Task: estimate the r²SCAN result for LiZnP (F-43m) (at 300 K).
Answer: cutoff frequency for 50% of the phonon heat transport in 100 nm grains 73 cm⁻¹ and cutoff frequency for 90% of the phonon heat transport in 100 nm grains 121 cm⁻¹